We ran r2SCAN+rVV10 on R3m MoS2(0001) on I-42m Cu2HgSiTe4(103) and found that its work of separation is 0.279 J/m², its shortest distance across is 2.28 Å and its interface dipole is -0.0719 eV.
When a TlCl(100)/Cu3VS4(100) heterostructure is calculated with r2SCAN+rVV10 with HSE06 band edges, the valence offset (film less substrate) is -0.408 eV and the conduction offset (film less substrate) is -0.145 eV.
We ran r2SCAN+rVV10 on Sn(110) on top of HoAs(100) and found that its work of separation is 0.827 J/m², its shortest distance across is 2.97 Å and its contact potential is 0.571 eV.
When Y6WO12(10-11) on top of Y2SiO5(20-1) is calculated with r2SCAN+rVV10, the work of separation is 1.85 J/m², the shortest distance across is 2.17 Å and the interface dipole is -1.91 eV.
We ran r2SCAN+rVV10 on NdHg(110) on top of AlSb(110) and found that its shortest distance across is 2.75 Å and its interface dipole is -0.761 eV.
We ran r2SCAN+rVV10 on Ir(111) on HfGeO4(001) (scheelite structure) and found that its spacing is 2.02 Å.
We ran r2SCAN+rVV10 on K3As(10-10) on top of InP(110) and found that its work of separation is 0.601 J/m², its shortest distance across is 2.76 Å and its interface dipole is -2.28 eV.
We ran r2SCAN+rVV10 with HSE06 band edges on an Ag2BaGeS4(001)/NaF(100) heterostructure and found that its valence offset (film less substrate) is 3.28 eV and its conduction offset (film less substrate) is -3.93 eV.